First-principles data

Q: What does r2SCAN+U+rVV10 give for Cl6FeW (P-31m) (remark: the magnetic order is undecided)?
A: The maximum on-site magnetic moment is 3.67 μB, the μ_0M_s is 0.00 T and the energy of the lowest non-ferromagnetic order relative to the ferromagnetic state is -49 meV per magnetic atom.

Task: estimate the HSE06 result for CuLiMn3Se4 (P-43m).
Answer: maximum on-site magnetic moment 4.40 μB, μ_0M_s 0.00 T and energy of the lowest non-ferromagnetic order relative to the ferromagnetic state -65 meV per magnetic atom

Q: What does r2SCANh give for Fe2VO5 (C2/c) (remark: the magnetic order is undecided)?
A: The maximum on-site magnetic moment is 3.87 μB and the μ_0M_s is 0.00 T.

Q: What does PBEsol give for CaMnN2 (P2_1/c) (remark: the magnetic order is undecided)?
A: The maximum on-site magnetic moment is 0.35 μB, the μ_0M_s is 0.00 T, the magnitude of the spin polarization at the Fermi level is 0.00 % and the energy of the lowest non-ferromagnetic order relative to the ferromagnetic state is 0.0 meV per magnetic atom.